First-principles data

According to r2SCAN+rVV10, Li₆ZnPb [R-3m, #166] has an elongation of the Wulff shape of 1, a Wulff shape flatness of 1, an area-weighted mean surface energy from the Wulff construction of 0.684 J/m^2, a formation energy ΔEf for a 5 nm crystallite of -0.133 eV atom⁻¹ and a sphericity of the Wulff shape of 0.96.
At the r2SCAN+rVV10 level, Cu₅Sn₂Te₇ [C2, #5] shows a modulus of rigidity of 21 GPa and a modulus of elasticity in tension of 57 GPa.
According to r2SCAN+rVV10, Tm₄GeSe₃ [I4/mmm, #139] (remark: 4f levels left out) has a calculated VBM–CBM gap of 0.00 eV.
At the r²SCAN level, CaLa2CoO6 [R-3] shows a mass density of 6.15 g/cc, an energy relative to competing phases of 17 meV/atom and a cohesive energy Ec of 6.02 eV atom⁻¹.
At the r2SCAN+rVV10 level, ZnInAlS4 [P21/m] shows a mass density of 3.73 g/cc, an energy relative to competing phases of 20 meV/atom and a cohesive energy Ec of 3.92 eV atom⁻¹.
According to r2SCAN+rVV10, Hg₂CdTe₃ [Cc, #9] has a ΔEf of -0.28 eV atom⁻¹.
According to r²SCAN, a (111) slab of NbRu₂Pt [P4/mmm, #123] has a H adsorption energy (r2SCAN) of -0.99 eV, a S adsorption energy (r2SCAN) of -2.84 eV and a hydrogen adsorption energy minus sulfur adsorption energy with the r2SCAN meta-GGA functional of 1.85 eV.
At the r2SCAN+U level, ScTi₂O₅ [Cc, #9] shows a compression modulus of 187 GPa.
According to RPBE, a (310) slab of Pd₆Au₂Al [C2/m, #12] has a RPBE molecular adsorption energy of O₂ of -0.65 eV.
At the r²SCAN level, Sc₅MgAl₄ [P4/mmm, #123] shows a ΔEf of -0.39 eV atom⁻¹.
At the r2SCAN+U level, Cu₂NiTeO₆ [I2₁2₁2₁, #24] shows a modulus of rigidity of 65 GPa and a modulus of elasticity in tension of 172 GPa.
At the r²SCAN level, OsPdAl₂ [P4/mmm, #123] shows a magnetic moment of 0.00 Bohr magnetons per atom.
According to r²SCAN, TiTa₂B₂ [P4/mbm, #127] has a magnetic moment of 0.00 Bohr magnetons per atom.
According to HSE, Sr₄ZrRu₃O₁₂ [C2/m, #12] has a calculated Eg^dir of 1.52 eV.
According to GGA-PBEsol, a (001) slab of La₃AgSn₃ [C2/m, #12] has a WF of 3.69 eV.
According to r2SCAN+rVV10, a (0001) slab of Sr₅Nb₄O₁₅ [P-3m1, #164] has an IP of 5.41 eV.
At the r2SCAN+rVV10 level, Sr₈Bi₅As [I-4, #82] shows a mass density of 6.06 g/cc, an energy relative to competing phases of 35 meV/atom, a cohesive energy Ec of 3.37 eV atom⁻¹ and a DOS at the Fermi level of 0.75 per eV per atom.
At the r2SCAN+rVV10 level, LiMgInO3 [Imm2] shows a ΔEf of -2.34 eV atom⁻¹.
According to r2SCAN+U ΔSCF, BaMgPF [P4/nmm, #129] has a Stokes shift of Ce(III) luminescence of 0.23 eV.
At the HSEsol level, Mg₈Cd₈OTe₃Se₁₂ [C2, #5] shows a volume per atom of 26.8 Å³ per atom.
According to GGA-PBEsol, Mo2AlC MAX phase [P63/mmc] has a magnetic moment of 0.00 Bohr magnetons per atom.
At the HSE level, a neutral S vacancy in RbPt2S3 [R-3m] shows a total magnetic moment change ΔM upon vacancy formation of 0.00 μB.
According to a learned potential, on slabs that it relaxed and DFT didn't, NdMnO4 [P21/c] has an area-weighted surface energy of the Wulff shape (MLIP-relaxed slabs, no DFT relaxation) of 0.77 J/m^2, a fractional contribution of the dominant facet family to the Wulff surface area, using MLFF-relaxed rather than DFT-relaxed slabs of 42 %, a Wulff shape flatness (MLIP-relaxed slabs, no DFT relaxation) of 1.09, an elongation of the Wulff construction from slabs optimized with a machine learning interatomic potential but not with DFT of 1.37 and an ECS sphericity from MLFF-relaxed slabs without DFT relaxation of 0.89.
According to r²SCAN, 6H-perovskite Ba₃CoIr₂O₉ has a mass density of 8.20 g/cc, an energy relative to competing phases of 16 meV/atom, a cohesive energy Ec of 5.29 eV atom⁻¹ and a DOS at the Fermi level of 0.36 per eV per atom.
According to HSE06+D3, cadmium phosphorus triselenide [R-3, #148] has a ΔEf of -0.40 eV atom⁻¹.
At the r2SCAN+U level, Ni₃Mo₂O₈(TeO₃) [C2/m, #12] shows a compression modulus of 106 GPa.
According to PBE0, Cs₂MgCl₄ [I4/mmm, #139] has a calculated VBM–CBM gap of 6.94 eV.
According to r²SCAN, the neutral O vacancy in calcium magnesium orthosilicate olivine has a total magnetic moment change ΔM upon vacancy formation of 0.00 μB.
According to HSE06 with spin-orbit coupling where it matters, at 300 K, ordered InSb₀.₇₅P₀.₂₅ [Pmm2, #25] has a valence-band DOS effective mass md* from HSE06 of 0.18 m_e.
At the r²SCAN level, a neutral Cr vacancy in Mn2AlCr3S8 [R-3m] (Cr-rich) shows an energy of formation of 5.19 eV.
At the HSE level, KZn₂GaTe₄ [I-42m, #121] shows a calculated Eg^dir of 1.31 eV, a calculated Eg^SOC of 1.04 eV, a mass density of 4.63 g/cc and an energy relative to competing phases of 145 meV/atom.
According to r²SCAN, PbTi(BO₃)₂ [R-3, #148] has a magnetic moment of 0.00 Bohr magnetons per atom.